DFT results

With hybrid DFT (HSE06), we obtain for Ga incorporated on the Al sublattice (site 1 of 2) in tetragonal Al2NbTi (I-4m2) (1 of 18 replaced) a density of states within about 0.4 eV of the Fermi level of 0.479 states/eV per atom.
With r2SCAN+SOC, we obtain for a neutral Nb vacancy (next to 1 Cu and 13 Nb) in tetragonal CuNb3 (P4/nmm) (32-atom simulation cell) a density of states within about 0.4 eV of the Fermi level of 0.856 states/eV per atom.
With hybrid DFT (HSE06), we obtain for triclinic CrZnPO5 (P-1) a lattice constant a of 5.370 Å, a lattice constant b of 5.371 Å and a lattice constant c of 7.126 Å.
Calculations on a neutral Ti vacancy (site 1 of 3) in tetragonal Al4ZnTi5 (P4/mmm) (40-atom simulation cell) with DFT (r2SCAN) yield a density of states within about 0.4 eV of the Fermi level of 0.813 states/eV per atom.
Calculations on a neutral O vacancy (site 4 of 4) in monoclinic Zn7MgO8 (C2) (32-atom host supercell, chemical potentials taken from the elemental phases) with MACE-MPA-0+D3(BJ) (machine-learned potential) yield a formation energy of 4.78 eV.
With hybrid DFT (HSE06), we obtain for orthorhombic Ga2AlCuIr4 (Amm2) a volume of 13.4 Å³ per atom.
With DFT-LDA, we obtain for rhombohedral CrV4 (10-11) (R-3m) (13.8 Å thick layer) a calculated band gap of 0.00 eV.
With DFT-LDA, we obtain for triclinic Mo10Zr10B2C13 (P1) (pair in the far arrangement) a density of states within about 0.4 eV of the Fermi level of 0.454 states/eV per atom.
With hybrid DFT (HSE06), we obtain for Li incorporated on the Mg sublattice in tetragonal RhMg2 (I4/mcm) (1 of 16 replaced) a substitution energy of 0.82 eV.
With WC, we obtain for tetragonal Co2SrN2 (I4/mcm) a formation energy of -0.60 eV per atom.
Calculations on rhombohedral CuBa (11-20) (R-3m) (4.4 Å thick layer) with r2SCAN+SOC (remark: doubtful: it includes the strain energy of another functional's geometry) yield a surface energy of 0.53 J/m².
With ωB97X, we obtain for S (P32) a calculated widest gap near the Fermi level of 7.960 eV and a calculated gap between filled and empty levels of 7.960 eV. In experiments on S (orthorhombic, Fddd), the band gap is 2.6 eV.
Calculations on CsCl-type PdCa (Pm-3m) with r2SCAN-L yield a density of states within about 0.2 eV of the Fermi level of 0.376 states/eV per atom.
Calculations on Fe incorporated on the Co sublattice in hexagonal Ni3CoNb2 (P63/mmc) (1 of 6 replaced) with optPBE-vdW yield a density of states within about 0.4 eV of the Fermi level of 1.448 states/eV per atom, a spin polarisation near the Fermi level of -0.53 % and a largest spin moment on one atom of 1.992 μB.
Calculations on Pd2Pt3Te (C2/m) with DFT (r2SCAN) yield a bulk modulus of 184 GPa.
With r2SCAN+SOC, we obtain for Te substituting for S in Cd2Hg2SSe3 (Pm) (1 in 4) a calculated gap between filled and empty levels of 0.086 eV.
With MVS, we obtain for the (11-20) surface of ScInSe2 (R3m) (9.6 Å film) a calculated band gap of 1.17 eV.
With hybrid DFT (HSE06), we obtain for epsilon-In2S3 (11-20) (6.6 Å thick layer) an ionization energy of 6.82 eV.
With DFT (r2SCAN), we obtain for a neutral C vacancy (next to 2 Mo, 2 Ta and 2 W) in TaW2Mo3C3 (Cm) (27-atom cell, from the pure elements) (remark: doubtful: it includes the strain energy of another functional's geometry) a formation energy of 1.13 eV.
Calculations on TiRu2Ge (Fm-3m) with DFT (r2SCAN) yield a volume of 13.8 Å³ per atom.
Calculations on In incorporated on the Si sublattice in tetragonal SiS2 (1 of 16 replaced) with MACE-MPA-0 (machine-learned potential) yield a substitution energy of 1.05 eV.
Calculations on orthorhombic Al6Au2Pd (001) (Immm) (6.3 Å thick layer) with DFT (r2SCAN) yield a surface energy of 1.29 J/m².
Calculations on a neutral S vacancy (site 5 of 6) in rhombohedral Zn3Cd5S6Te2 (R3m) (48-atom host supercell, chemical potentials taken from the elemental phases) with DFT (PBEsol) yield a formation energy of 2.45 eV.
With vdW-DF2, we obtain for the (101) surface of Pt5Zn4Ga (P4/mmm) (11.2 Å film) a density of states within about 0.2 eV of the Fermi level of 0.313 states/eV per atom.